{"formula": "oxygen-vacancy–nitrogen complex near the interface of an amorphous ZrO₂ film on amorphous Al₂O₃", "case": "0.1 Å into the amorphous Al2O3 from interface 1", "xc": "HISS", "remark": "one site in one model; the defect moves or rebonds away from this site; a lower structure may be missing; an unsure charge correction; its depth differs with its charge; not checked against measurements", "energy required to remove the N atom to a free atom, with the Fermi level at the VBM of amorphous ZrO₂ [eV]": 8.28}
{"formula": "a-In–Ga–Zn–O with cation ratio In:Ga:Zn = 2:1:1", "case": "O atom (of a hydroxyl; neighbours Zn at 2.00 Å (which has 4 O), In at 2.26 Å (5 O), In at 2.40 Å (5 O); H at 0.983 Å; 0.98 Å from the defect) at interstitial H (charge +1; as a hydroxyl; nearest metals Zn at 2.6 Å, In at 2.7 Å, In at 3.0 Å, In at 3.0 Å and In at 3.0 Å)", "xc": "LAK ΔSCF on r2SCAN geometries", "remark": "a learned potential made the glass; includes a lasting rearrangement of the glass; without the cell's charged background, about 0.2 eV higher per unit of positive charge", "O 1s core-level shift (CLS) from the mean O binding energy in the pristine film [eV]": 1.40}
{"formula": "reaction AlH(CH3)* → Al(CH3)* + H* on θ-CuAl2(101)", "xc": "non-spin-polarized r2SCAN+rVV10//rev-vdW-DF2", "remark": "the same calculation in rev-vdW-DF2 missed its lab check; these minima needn't be the lowest", "intrinsic forward barrier from the minimum immediately before the transition state [eV]": 0.156, "Ea,rev from the local minimum directly following the TS [eV]": 0.479}
{"formula": "GaN", "case": "Be–P defect pair (Be_Ga–P_N), charge +1, C1 symmetry, local vibrational mode: the 3rd highest of 8, mainly a stretch of P-Be, in a phonon gap", "xc": "PBEsol at r2SCAN's lattice", "remark": "its lab check passed, but had no case like this", "harm. freq. [cm⁻¹]": 504}
{"formula": "AsGa", "case": "W-for-Ga substitution (W_Ga), net spin 2 μB at charge +1 and 1 μB at charge 0", "xc": "HSE", "remark": "the spin is unsure; such energies were too low in their lab check", "photon energy of vertical emission on electron capture at charge +1, if radiative [eV]": 0.36, "vertical photoionization energy for electron emission from charge state 0 [eV]": 0.50, "vertical PL energy, valence band hole captured by the defect at q = 0 [eV]": 0.85, "optical ionization energy (vertical) for hole detrapping from charge +1 [eV]": 0.99}
{"formula": "interstitial O near the interface of SiO2 on Si(110)", "case": "1.2 Å into the Si from interface 2, bonded to 2 Si at charge 0, bonded to 2 Si at charge -2", "xc": "TASK", "remark": "one site in one model; shallow levels aren't counted", "thermodynamically stable charge state across the entire band gap of Si [e]": 0.00}
{"formula": "clean GaN(101̄0) apart from one In atom occupying the nearest like top-layer site not bonded to the site", "case": "reaction CH3* + H* → CH4(g) (recombinative desorption) at two bonded surface atoms (Ga-CH3 and N-H), 1.32 nm² cell", "xc": "transition-state theory on ωB97M-V//r2SCAN+rVV10", "remark": "r2SCAN+rVV10 missed its lab check on barriers", "log10(k/s⁻¹) at 700 °C": 0.2, "log10(k/s⁻¹) at 900 °C": 2.5, "log10(k/s⁻¹) at 1100 °C": 4.0}
{"formula": "Ru(0001) with a quarter monolayer of atomic oxygen adsorbed at hcp hollows in a (2×2) arrangement", "case": "C atom (bonded to H, 2 C and Ni; one of 4 alike) of intact adsorbed NiCp2, coverage 0.99 per nm²", "xc": "PBEsol ΔSCF on r2SCAN+rVV10 geometries", "remark": "its lab check passed, but had no case like this; partly dissociated, with a bond stretched by over 18%", "C 1s core-level binding energy (CLBE, Fermi-level reference, aligned to one measured peak) [eV]": 283.71}
{"formula": "single tungsten adatom on a bare TaC(100) surface", "xc": "r2SCAN+rVV10", "nearest-neighbour distance to C at the saddle point for the most facile hop [Å]": 1.94, "Δz from the clean surface's topmost atom, at the saddle point of the hop with the lowest activation energy [Å]": 1.71, "Bader charge at the transition state of the lowest-barrier hop [e]": 0.19, "abs(ms) of the adatom from Hirshfeld partitioning, saddle point of the lowest-barrier hop [μB]": 0.80}
{"formula": "Si–N bond cleavage by aqueous OH⁻ in the silicon nitride cluster model Si(NH₂)₃-NH₂", "case": "2 further explicit waters, etchant at 1 mol/L, associative path", "xc": "ωB97M-V/SMD//B3LYP-D4", "remark": "this method missed its lab check; in ωB97M-V/SMD it lies below a neighboring minimum, so is no barrier from that side", "ΔG‡(TS2, H transfer) measured from the separated reactants at 25 °C [kJ mol⁻¹]": 40.6}
{"formula": "amorphous In2O3", "case": "O atom (bonded to 3 In; 2.57 Å from the defect) at an O vacancy holding two H (charge 0; as two H on metals; the missing O was bonded to 4 In; nearest metals In at 2.0 Å, In at 2.2 Å, In at 2.3 Å, In at 2.4 Å and In at 3.3 Å)", "xc": "HSE06 on r2SCAN geometries", "remark": "such values missed their lab check; a learned potential made the glass", "¹⁷O quadrupolar coupling constant C_Q [MHz]": 6.16}
{"formula": "bare β-Si3N4(0001)", "case": "reaction AlMe2* → AlMe* + Me* (further dissociation; following AlMe3 → AlMe2* + Me*; the grafted Al is bonded to three N and one Si of the surface), 1.50 nm² cell", "xc": "HSE06-D3(BJ)//r2SCAN+rVV10", "remark": "not checked against measurements; a ligand had already left the adsorbed group, unlike in the equation; the starting fragment isn't quite the equation's", "energy of reaction [eV]": 0.39, "reaction energy (to the product, at the best site found) [eV]": -1.33}
{"formula": "CH adsorbed on (111)-oriented, Al/Sc-terminated Al₃Sc after prior adsorption of 12.1 N atoms per nm²", "case": "1.16 nm² cell", "xc": "r2SCAN+rVV10//rev-vdW-DF2", "remark": "the same calculation in rev-vdW-DF2 missed its lab check on clean surfaces; the surface itself rearranges; the layer rearranges into a higher form than its reference, and a lower one may exist; the layer has a lower arrangement that the search missed; may include a further rebuilding of the surface", "formation energy with CH₄(g) and H₂(g) as reference states [eV]": 0.21, "adsorption energy relative to that on the clean surface (positive = destabilized) [eV]": -1.11}
{"formula": "tetragonal (P42/nmc) ZrO2", "case": "clamped to the polar phase's (011) plane at -2% biaxial strain, in its own lowest orientation", "xc": "HSE06 on r2SCAN+rVV10 geometries", "remark": "the same calculation in r2SCAN+rVV10 missed its lab check", "total energy difference with respect to the Pca2_1 ferroelectric film [meV per formula unit]": 15.3}
{"formula": "aqueous cleavage of the Si-Si bond of SiH(NH2)2-SiH3 (a cluster model of silicon-rich nitride) by F⁻", "case": "3 further explicit waters, etchant at 1 mol/L, associative path", "xc": "B3LYP-D4/C-PCM", "remark": "this method missed its lab check", "free energy difference at 25 °C between the two points that fix the ωB97M-V barrier (upper minus lower) [kJ mol⁻¹]": 68.0}
{"formula": "Ga7AlAs8", "sg": "F-43m", "case": "Bi on Al's site, an ordered alloy", "xc": "DD-RSH-CAM", "minimum Bi–As interatomic distance in charge state +2 [Å]": 2.67, "Bi dopant offset from the lattice site at q = +2 [Å]": 0.05, "minimum Bi–As interatomic distance in charge state 0 [Å]": 2.75, "Bi dopant offset from the lattice site at q = 0 [Å]": 0.26}
{"formula": "the aqueous cleavage of the Si-Ge bond of SiH2(GeH3)-GeH3 (a cluster model of SiGe) by F⁻", "case": "6 further explicit waters, etchant at 1 mol/L, associative path", "xc": "ωB97M-V/C-PCM//B3LYP-D4", "remark": "this method missed its lab check; ωB97M-V's barriers for Ge and SiGe are far above those from measured etch rates", "activation free energy at 25 °C (largest rise from the reactants or any earlier minimum) [kJ mol⁻¹]": 67.0, "log10 of the per-bond transition state theory rate in s⁻¹ at 25 °C in 1 M etchant": 1.0}
{"formula": "monoclinic Ga₂O₃", "case": "Os-for-Ga substitution (Os_Ga), charge +1, spin 1, on the Ga site with 6 O at a mean 2.00 Å, about Cs symmetry", "xc": "PBEsol on HSE06 geometries", "total spin population on the Ga atoms [electrons]": 0.05, "total spin population on the O atoms [electrons]": 0.59, "total spin population on the Os atoms [electrons]": 1.36}
{"formula": "amorphous indium zinc oxide with an atomic In:Zn ratio of 1:2", "case": "Zn atom (neighbours O at 1.90, 1.92 and 1.96 Å; nearest metal Zn at 2.91 Å; 2.24 Å from the defect) at an O vacancy (charge +2; the missing O was bonded to 2 In and 2 Zn; nearest metals In at 2.2 Å, Zn at 2.2 Å, In at 2.3 Å, Zn at 2.8 Å and Zn at 3.4 Å)", "xc": "HSE06 on r2SCAN geometries", "remark": "such values missed their lab check; a learned potential made the glass", "zinc-67 quadrupolar coupling C_Q [MHz]": 50.2, "EFG tensor asymmetry": 0.48}
{"formula": "outward diffusion of H at the Rh(100) surface", "case": "the most weakly bound atom of an adsorbed layer of 10.4 H atoms/nm² (6 per cell), with the others left on the surface, from its most stable site up to 2.15 Å deep to that on the surface", "xc": "RPBE on rescaled rev-vdW-DF2 geometries", "remark": "not checked against measurements; the saddle leads to a state with another adatom moved; not the effective barrier, as the route passes a lower minimum that would trap the atom", "transition-state energy relative to the initial state, excluding zero-point energy [eV]": 0.19}
{"formula": "aqueous cleavage of the Si-N bond of Si(OSi(OH)3)(OH)2-NHSiH3 (a cluster model of nitride with silica on it) by HO2⁻ (keeping its O-O bond)", "case": "3 further explicit waters, etchant at 1 mol/L, associative path", "xc": "LC-ωPBE-D3(BJ)/SMD//B3LYP-D4", "remark": "this method missed its lab check", "G_rel of the product complex (25 °C, reference: infinitely separated reactants) [kJ mol⁻¹]": -27.5}
{"formula": "cyclo[CH(SiI3)CHCHCHCH] adsorbed on Mo/Si-terminated tetragonal MoSi2(110)", "xc": "optB88-vdW//rev-vdW-DF2", "remark": "the same calculation in rev-vdW-DF2 missed its lab check on binding energies; some starts fell apart, so it may be short-lived", "ΔG_ads (harmonic approximation, 200 °C, 10 Pa) [eV]": -1.57, "ΔG_ads (harmonic approximation, 300 °C, 10 Pa) [eV]": -1.28, "ΔG_ads (harmonic approximation, 400 °C, 10 Pa) [eV]": -0.99}
{"formula": "an SnS-type monolayer of SnS", "case": "at +4% strain along the zigzag axis with the other axis held, in a form that is relaxed from a start with the two planes slid opposite ways, and the metals close together between the chalcogens, on the polar form's lattice", "xc": "DFT-LDA", "remark": "not checked against measurements; the polar form is unstable", "E − E_polar [meV per 4-atom cell]": 494.27}
{"formula": "the aqueous cleavage of the W-O bond of WO2(OH)-OWO2OH (a cluster model of WO3) by NH2OH (by its O)", "case": "3 further explicit waters, etchant at 1 mol/L, a path on which the metal first binds the new group", "xc": "ωB97M-V/SMD//B3LYP-D4", "remark": "this method missed its lab check; includes the metal's uptake of water; the metal may hold too few waters; forms with a further bridge, which can be much lower, were left out", "Gibbs free energy of the reactant complex relative to the separated reactants at 25 °C [kJ mol⁻¹]": -54.4, "first transition-state free energy with respect to infinitely separated reactants (tungsten–oxygen bond formation and hydrogen transfer, 25 °C) [kJ mol⁻¹]": -39.7, "ΔG(INT) relative to isolated reactants (bond unbroken, new metal-bound group other than H₂O, T = 25 °C) [kJ mol⁻¹]": -71.0, "ΔG of TS2 vs. separated reactants (W–O cleavage, 25 °C) [kJ mol⁻¹]": -29.2, "G_rel of the product complex (25 °C, reference: infinitely separated reactants) [kJ mol⁻¹]": -33.3}